Simulation summary

compound  space group  system  theory  remark  result
NbCoNiPt  Pmmm, No. 47  -  r2SCAN+SOC  -  Co orbital moment for magnetization along the b axis 0.034 Bohr magnetons; m_L(Co) with spins along the c direction 0.050 Bohr magnetons
PtAs2(100) deposited on YInO3(10-10)  -  -  r2SCAN+rVV10 with HSE06 band edges  this method missed its lab check  CBM of PtAs2 relative to YInO3 -0.45 eV
Bi2Ge3S6  C2/m  electrons  r2SCAN+SOC  The undoped crystal's own electrons and holes change the coefficient by 10 μV/K or more up to 10¹⁸ per cm³ at 300 K, up to 10¹⁹ at 600 K and up to 10²⁰ at 900 K, and the second set's often at heavier doping and lower temperature too. Those values hang on the gap, and on giving electrons and holes the same relaxation time. r2SCAN usually makes a gap too narrow. HSE06 gives these bands a gap of 0.38 eV  highest power factor normalised by the relaxation time at room temperature 4.1 ×10¹⁰ W/(m K² s); highest power factor normalised by the relaxation time at 600 K 9.1 ×10¹⁰ W/(m K² s); highest power factor normalised by the relaxation time at 900 K 16 ×10¹⁰ W/(m K² s)
Ba3V2S7  P63, No. 173  -  r2SCAN+rVV10 shifted to the HSE06 gap  -  direct-transition absorption coefficient α(589 nm) 7.9 per μm
BaAu2SnTe4  I222, No. 23  -  r2SCAN+rVV10  -  electric field gradient V_zz at Au -37.1 ×10²¹ V/m²; asymmetry parameter of the electric field gradient at Au 0.17
RbVP2O7  P21/c, No. 14  -  r2SCAN+SOC  -  magneto-crystalline anisotropy energy density K_MCA 0.073 MJ/m³; E_MAE 0.069 meV per magnetic atom
CaMn2Si2C  P4/mmm, No. 123  -  r²SCAN  -  universal anisotropy 0.29
MnIrO4  I41md, No. 109  Mössbauer hyperfine parameters of 193Ir  r²SCAN  -  quadrupolar splitting for Ir -2.59 mm/s; electric field gradient V_zz at Ir -15.9 ×10²¹ V/m²; asymmetry parameter of the electric field gradient at Ir 0.60
TaRu on ZnS(001)  -  -  r2SCAN with HSE06 band edges  this method failed its lab check  n-type SBH 1.03 eV; p-type SBH 2.33 eV
Sr5Ge2P  I4/mcm, No. 140  -  r²SCAN  -  theoretical bandgap 0.50 eV
NbAuAl  P-6m2, No. 187  Mössbauer hyperfine parameters of 197Au  r²SCAN  -  quadrupolar splitting for Au 1.25 mm/s; electric field gradient V_zz at Au 11.7 ×10²¹ V/m²; asymmetry parameter of the electric field gradient at Au 0.00
Fe6CoSi  P4/mmm, No. 123  -  r2SCAN+SOC  -  m_L(Si) with spins along the c direction -0.002 Bohr magnetons; local orbital moment on Si for spin quantisation along the a axis -0.002 Bohr magnetons
Mn2PS6  P-31m, No. 162  -  r2SCAN+SOC  -  m_L(Mn) with spins along the c direction 0.010 Bohr magnetons; μ_orb of Mn (spins ∥ [1 −1 0]) 0.008 Bohr magnetons
Sr2InGaS5  Cmc21, No. 36  -  r²SCAN  -  rms displacement of Sr along the a axis at 298 K 0.088 Å; root-mean-square displacement of strontium atoms along b at 298 K 0.121 Å; rms displacement of Sr along c at 298 K 0.117 Å; rms displacement of In along the a axis at 298 K 0.087 Å; root-mean-square displacement of indium atoms along b at 298 K 0.125 Å; rms displacement of In along c at 298 K 0.106 Å
ordered GaSb0.75As0.25  I-42m, No. 121  Sb_{i} defect, in the growth environment that most promotes this defect  r2SCAN+rVV10 with HSE06 band edges  -  formation energy at the VBM for charge state +1 2.58 eV; formation energy at the VBM for charge state 0 3.37 eV; formation energy at the VBM for charge state -1 3.46 eV
BaBi2Ga2O7  C2, No. 5  -  r²SCAN  -  one-dimensional rms displacement of Ba atoms at 298 K 0.111 Å; one-dimensional rms displacement of Bi atoms at 298 K 0.103 Å; one-dimensional rms displacement of Ga atoms at 298 K 0.100 Å; one-dimensional rms displacement of O atoms at 298 K 0.131 Å